Ta4Nb3V (space group P4/mmm) by r2SCAN → partial DOS of Ta 5d states at E_F per eV and Ta atom 0.96, partial DOS of Nb 4d states at E_F per eV and Nb atom 1.07, partial DOS of V 3d states at E_F per eV and V atom 1.02
Zn2Y6Sb (space group Immm) by r2SCAN → partial DOS of Y 4d states at E_F per eV and Y atom 0.74, partial DOS of Zn 3d states at E_F per eV and Zn atom 0.015, partial DOS of Sb 5s states at E_F per eV and Sb atom 0.015, partial DOS of Sb 5p states at E_F per eV and Sb atom 0.12